{"formula": "otherwise H-covered Si(110)", "case": "those unreacted Si-H bonds that were held in place (9 per cell) around the step SiH3CH3(g) → SiH2CH3* + H* (at two bonded surface atoms (bare Ge and bare Ge)), 1.3 nm² cell", "xc": "finite-field PBEsol", "remark": "not checked against measurements; the product may have lower forms; each bond is taken as a local mode", "post-reaction IR intensity summed over their stretching modes, with the field perpendicular to the surface [km/mol]": 56}
{"formula": "amorphous SiO2 with 4.1 OH per nm²", "case": "those unreacted O-H bonds that were held in place (2 per cell) around the step O-H* + O-HfI3* → (O)2HfI2* + HI (earlier: HfI4 binds at O-H and loses I as HI), 1.5 nm² cell", "xc": "finite-field PBEsol", "remark": "not checked against measurements; one small patch, and a learned potential made the glass; the product may have lower forms; each bond is taken as a local mode", "post-reaction IR intensity summed over their stretching modes, with the field perpendicular to the surface [km/mol]": 16}